DFT-PBE run on Pt₃Th₂Sr in Cmcm, orthorhombic finished: mass per unit volume = 12.27 g/cm3, energy above the convex hull of competing phases = -26 meV per atom, crystal binding energy relative to isolated atoms = 6.24 eV/atom, N(EF) = 0.68 per eV per atom
DFT-HSE06 run on InMg₂AgTe₄ in I4̄, tetragonal finished: calculated band gap = 1.85 eV
RPBE run on Ho2NiBi2 in P-4m2, (001) surface finished: energy of carbon adsorption with the revised Perdew–Burke–Ernzerhof (RPBE) functional = 3.98 eV, ΔE_CH₃* (RPBE) = 1.21 eV, C adsorption energy minus CH₃ adsorption energy (RPBE) = 2.78 eV
DFT-r2SCAN run on PbZr₂C MAX phase finished: formation energy from the elements = -0.80 eV/atom
DFT-r2SCAN run on GaMg₂B₃ in P3m1, trigonal, without spin polarization finished: mass per unit volume = 3.56 g/cm3, crystal binding energy relative to isolated atoms = 4.25 eV/atom, N(EF) = 0.185 per eV per atom
r2SCAN+rVV10 run on Pd₃NaH₂ in Cmmm, orthorhombic, (021) slab finished: E_vac − EF = 3.80 eV
DFT-r2SCAN run on Bi₂NiLa in P4/nmm, tetragonal, (101) slab, without spin polarization finished: surface energy = 0.66 J/m²
DFT-r2SCAN run on Ba2IrGa in P21/m finished: formation energy from the elements = -0.40 eV/atom
DFT-r2SCAN run on Na₂SiTeO₆ in R3, rhombohedral finished: mass per unit volume = 4.35 g/cm3, energy above the convex hull of competing phases = 24 meV per atom, crystal binding energy relative to isolated atoms = 4.59 eV/atom
r2SCAN+D4 run on YOBr in P4/nmm finished: mass per unit volume = 5.00 g/cm3, energy above the convex hull of competing phases = -98 meV per atom
DFT-r2SCAN run on SrPd2As2 in I4/mmm, (102) surface finished: surface energy = 0.75 J/m²
RPBE run on IrOsThP₂ in P4/nmm, tetragonal, (001) slab finished: energy of nitrogen adsorption with the revised Perdew–Burke–Ernzerhof (RPBE) functional = 0.49 eV, energy of oxygen adsorption with the revised Perdew–Burke–Ernzerhof (RPBE) functional = 0.12 eV, ΔE_N* − ΔE_O* (RPBE) = 0.37 eV
DFT-r2SCAN run on HfCoGa5 in P4/nmm finished: volume per atom = 15.5 Å³/atom
VASP (PBE) run on Si(111) terminated with 2/3 F and 1/3 H under +1% strain finished: grafting energy = -0.582 eV per site, ionization energy = 5.96 eV, electron affinity χs = 5.45 eV
DFT-r2SCAN run on CdPd₂Sr₂ in Immm, orthorhombic, (001) slab finished: surface energy = 0.67 J/m²
DFT-r2SCAN run on AcGaO₃ in R3̄c, rhombohedral, (101̄1) slab finished: surface energy = 1.49 J/m²
DFT-r2SCAN run on Tl2ZnF4 in C2/m finished: volume per atom = 16.3 Å³/atom
DFT-r2SCAN run on Ga₃Hf₂Sb in Cmcm, orthorhombic finished: volume per atom = 19.1 Å³/atom
DFT-r2SCAN run on BiHfF7 in P21 finished: formation energy from the elements = -3.40 eV/atom
DFT-r2SCAN run on SnCs₂F₆ in P3̄m1, trigonal finished: mass per unit volume = 4.78 g/cm3, energy above the convex hull of competing phases = -66 meV per atom, crystal binding energy relative to isolated atoms = 4.12 eV/atom
DFT-r2SCAN run on In2O3: In2O3 with 1 N and 2 H added, in charge state −1, structure 776a2a finished: net change in energy since the start = -3.04 eV
DFT-r2SCAN run on Pd₂ThGe₂ in I4/mmm, tetragonal finished: formation energy from the elements = -0.84 eV/atom
DFT-r2SCAN run on Sn₂Ir₂Ba in I4/mmm, tetragonal finished: volume per atom = 24.0 Å³/atom
DFT-HSE06 run on LaNaSiSe₄ in P2₁2₁2₁, orthorhombic finished: calculated smallest direct gap = 3.18 eV
r2SCAN+rVV10 run on Cr₂HgO₇ in C2, monoclinic finished: formation energy from the elements = -1.46 eV/atom
DFT-r2SCAN run on Si₄O₇Br₂ in C2, monoclinic finished: formation energy from the elements = -2.60 eV/atom
BEEF-vdW against the same mixture run on Pb₂GaPt₂ in P3̄m1, trigonal, compare: mixture finished: reaction energy for formation from competing phases with the BEEF-vdW functional = 51 meV per atom
DFT-r2SCAN run on LuNaS₂ in R3̄m, rhombohedral finished: shear modulus = 37 GPa, modulus of elasticity = 89 GPa
VASP (HSE06 on PBE+U geometries) run on Ba–O in 250 nm of Ga17In19N36, doped to 1e17 cm⁻³ finished: energy of the defect level above the VB edge = 0.6745 eV, OCV = 1.03 V
r2SCAN+rVV10 run on Cd₃Na₂Cl₈ in R3̄m, rhombohedral finished: formation energy from the elements = -1.64 eV/atom
a learned potential, which relaxed it where DFT didn't run on GaIrNb in P6₃/mmc, hexagonal finished: average atomic volume at the MLIP-relaxed geometry = 15.17 Å³/atom, formation energy of the structure optimised solely with a machine-learnt potential = -0.564 eV/atom, ML-potential energy above competing phases at the potential's own optimised structure = 63 meV per atom
vdW-DF-cx run on PdLi₂Cl₆ in C2/m, monoclinic finished: mass per unit volume = 2.64 g/cm3, energy above the convex hull of competing phases = 66 meV per atom